crystal; symmetry; functional; theoretical gap's slope with the logarithm of the volume [eV]; gap's slope with pressure [meV per GPa]; theoretical least direct gap's slope with the logarithm of the volume [eV]
Rb3BiF6; R3; r2SCAN; -0.04; 2.0; 0.03